With r²SCAN, we obtain for FeGaPd6 (P4/mmm) a CIELAB lightness L* of 85, a CIE 1976 a* coordinate of -1, a b* (CIELAB color) of 1 and a chroma in the CIE L*a*b* colour space of 2.

With r²SCAN, we obtain for BaH4Rb2 (I-42d) a m* of holes parallel to the (001) plane of 4.3 m0 and a hole effective mass along c of 1.8 m0.

Calculations on AlFePt2 (Pmmn) with r²SCAN yield a free-carrier plasma energy without interband screening of 4.24 eV, a lowest bare plasma energy over all polarisations of 2.69 eV, a lowest-energy plasmon of 17.79 eV, a LSPR quality factor −ε′/ε″ (λ = 633 nm) of 0.08, a solar-weighted absorptance of an optically thick sample of 41 % and a VLT (10 nm film) of 21 %.

With HSE06, we obtain for GeMoTe6 (C2/m) a calculated electronic band gap of 0.0 eV.

Calculations on Ga3RuSc4 (Pmm2) with r²SCAN yield a real permittivity ε′ at 633 nm of -2.8 and an ε2 at 633 nm of 18.

With r2SCAN+rVV10, we obtain for Bi4La5Te (Immm) an atomic volume of 36 Å3/atom.

Calculations on HfLaNi2Si2 (P-3m1) with r²SCAN yield an interband contribution to ε2 at 0.5 eV of 39, an interband contribution to ε2 at 0.75 eV of 21, an interband contribution to ε2 at 1 eV of 19, an interband contribution to ε2 at 1.25 eV of 19, an interband contribution to ε2 at 1.5 eV of 13 and an interband contribution to ε2 at 2 eV of 15.

With r²SCAN, we obtain for GaVZn (P4/nmm) a ρλ product along the least favorable axis of 28.6 ×10⁻¹⁶ Ω m².

Calculations on rammelsbergite (As2Ni) (Pnnm) with r²SCAN yield a volume-specific absorption cross-section σ_abs/V of a small sphere in H₂O (400–700 nm) of 8.9 μm²/μm³ and a volume-specific absorption cross-section σ_abs/V of a small sphere in H₂O (700–1350 nm) of 3.6 μm²/μm³.

Calculations on C6H5Ag2ClO5S (P2_1/c) with r2SCAN+rVV10 yield a Cl quadrupolar coupling constant CQ (absolute value) of 66.8 MHz and a highest pure quadrupole resonance frequency of chlorine of 33.5 MHz.

Calculations on Co3SiZr4 (Pm) with r²SCAN yield a Co–Si nearest-neighbor distance of 2.49 Å and a Zr–Co nearest-neighbor distance of 2.61 Å.

With r²SCAN, we obtain for AgO6Ta2 (P4/mmm) an average Bader charge of Ag of 0.87 e, an average Bader charge of Ta of 3.09 e and an average Bader charge of O of -1.17 e.

With r²SCAN, we obtain for ordered Zr2.5Ti0.5Pd2 (P4/mmm) an interband contribution to ε2 at 3 eV of 8.7 and an interband contribution to ε2 at 5 eV of 10.

Calculations on Pd9Te2Ti (P4/mmm) with r²SCAN yield an interband contribution to ε2 at 0.5 eV of 82, an interband contribution to ε2 at 0.75 eV of 48, an interband contribution to ε2 at 1 eV of 31, an interband contribution to ε2 at 1.25 eV of 24, an interband contribution to ε2 at 1.5 eV of 29 and an interband contribution to ε2 at 2 eV of 28.

With r²SCAN, we obtain for LaRhAl4 (Cmcm) an Al 3p orbital occupancy per atom of 2.0 and a normalized first moment of the occupied Al 3p projected density of states about EF of -3.07 eV.

With r²SCAN, we obtain for CsNdO2 (P6_3/mmc) an O quadrupolar coupling constant CQ (absolute value) of 0.297 MHz and a highest pure quadrupole resonance frequency of oxygen of 0.089 MHz.

Calculations on Ge3InSr2Zn4 (P-4m2) with r²SCAN yield a volume-specific absorption cross-section σ_abs/V of a small sphere in H₂O (400–700 nm) of 11 μm²/μm³ and a volume-specific absorption cross-section σ_abs/V of a small sphere in H₂O (700–1350 nm) of 6.9 μm²/μm³.

Calculations on MoRuRhPt (Pmmm) with r²SCAN yield a stiffness matrix element C11 of 470 GPa, a stiffness matrix element C12 of 240 GPa, a stiffness matrix element C13 of 214 GPa, a stiffness matrix element C22 of 471 GPa, a stiffness matrix element C23 of 207 GPa and a stiffness matrix element C33 of 484 GPa.

With r2SCAN+U+rVV10 shifted to the HSE06 gap, we obtain for Br6CrCs2Tl (Fm-3m) a 589 nm absorption coefficient due to k-conserving transitions of 0.00 per μm and a maximum theoretical PV efficiency for a 0.5-micrometer-thick absorber (direct absorption only) of 11.5 %.

With r2SCAN shifted to the HSE06 gap, we obtain for CaTcF6 (P312) a photon energy hν at the 1 per micron onset of direct absorption of 4.56 eV, a calculated absorption onset energy minus bandgap of 0.03 eV, a photon energy hν at the 10 per micron onset of direct absorption of 7.53 eV, a 589 nm absorption coefficient due to k-conserving transitions of 0.00 per μm and a maximum theoretical PV efficiency for a 0.5-micrometer-thick absorber (direct absorption only) of 0.0 %.

With r²SCAN, we obtain for BaRh4As2 (P42/mnm) a Ba-site Vzz of -9.71 ×10²¹ V/m², an EFG asymmetry parameter η at the Ba site of 0.57, a Ba quadrupolar coupling constant CQ (absolute value) of 55.4 MHz, a highest pure quadrupole resonance frequency of barium of 29.2 MHz, a Rh-site Vzz of -3.56 ×10²¹ V/m² and an EFG asymmetry parameter η at the Rh site of 0.40.

With r2SCAN+rVV10, we obtain for Mn3Si2Te6 (P-31c) an occupied Te 5p band centre relative to the VBM of -2.79 eV.

Calculations on langasite-type Ba3O14P2TeZn3 with r2SCAN with spin–orbit coupling yield a valence-band spin splitting Δv of 0.00 meV and a spin splitting ΔCB of 0.00 meV.

With r²SCAN, we obtain for Sr4AgAu (P4/mmm) an interband contribution to ε2 at 3 eV of 1.2 and an interband contribution to ε2 at 5 eV of 4.4.

Calculations on NiRhB (C2/m) with r²SCAN yield a volume-specific absorption cross-section σ_abs/V of a small sphere in H₂O (400–700 nm) of 18 μm²/μm³ and a volume-specific absorption cross-section σ_abs/V of a small sphere in H₂O (700–1350 nm) of 4.6 μm²/μm³.

Calculations on Cs2O6PtTl2 (C2/m) with r²SCAN yield a stiffness matrix element C46 of 4.4 GPa.

Calculations on Tl2Te2Se3 (C2/m) with r2SCAN+rVV10 yield an atomic volume of 31 Å3/atom.

Calculations on CaO8S2Sn (P-3m1) with r²SCAN yield an electron effective mass mn* (density of states) of 6.0 m0, an effective density of states in the conduction band at 300 K of 3.7e+20 cm^-3, a spacing of the two lowest CBs of 0.88 eV, an effective mass of a hole (m*h) of 3.8 m0, an effective hole mass for density of states calculations of 7.1 m0 and a VB effective density of states at 300 K of 4.7e+20 cm^-3.

Calculations on LaNiCuSn2 (P4/nmm) with r²SCAN yield a density of states at the Fermi level of 0.48 per eV per atom.

Calculations on Ag2Br3HgI (Cm) with r2SCAN+rVV10 yield a splitting of the top two valence bands of 0.15 eV.

Calculations on DyMgSn (I4/mmm) with r²SCAN yield an interband contribution to ε2 at 0.5 eV of 30, an interband contribution to ε2 at 0.75 eV of 26, an interband contribution to ε2 at 1 eV of 23, an interband contribution to ε2 at 1.25 eV of 19, an interband contribution to ε2 at 1.5 eV of 17 and an interband contribution to ε2 at 2 eV of 16.

With r²SCAN, we obtain for Ir5MgMo4 (P4/mmm) a free-carrier plasma energy without interband screening of 6.50 eV, a lowest bare plasma energy over all polarisations of 5.04 eV, a LSPR quality factor −ε′/ε″ (λ = 633 nm) of 0.02, a solar-weighted absorptance of an optically thick sample of 33 %, a VLT (10 nm film) of 11 % and a hyperbolic window width of 0.00 eV.